Computed values

Formula, Space group, System, Theory, Distance of the struck atom from its site (at 2.78 fs) [Å], Distance of the struck atom from its site (at 3.92 fs) [Å], Distance of the struck atom from its site (at 5.14 fs) [Å], Distance of the struck atom from its site (at 8.18 fs) [Å], Distance of the struck atom from its site (at 11.39 fs) [Å], Distance of the struck atom from its site (at 17.54 fs) [Å]
GaN, P63mc, "primary N recoil, wurtzite, PKA bonded to 4 Ga, 192-atom supercell at 0 K, launched toward a bonded neighbor about 3° off that bond axis, 3° from the direction to a bonded neighbor, 71° from the c axis, impact parameter 0.1 Å with the Ga atom 1.9 Å ahead, single trajectory at a PKA energy of 29.7 eV", r2SCAN molecular dynamics, 0.55, 0.73, 0.86, 0.74, 0.35, 0.64